CoNi3Al8 (space group No. 221) was studied in HSE (remark: doubtful), where its energy of mixing from CoAl2 and NiAl2 in the Fm-3m structure equals -4.819 meV/atom.
Within RPA@r2SCAN, CoNiAl4 (space group P4/mmm) is found to have an energy of mixing from CoAl2 and NiAl2 in the Fm-3m structure of 0.256 meV/atom.